DFT results

A15 Ta3Au, Pb dopant on a Ta site (Pb_Ta), 1 out of 24 | PBEsol | substitution energy E_sub 1.44 eV
wolframite-type magnesium molybdate, Ga dopant on a Mo site (Ga_Mo), 1 out of 4 | PBEsol | total magnetization of the cell 3 μB | largest on-site spin moment 0.640 μB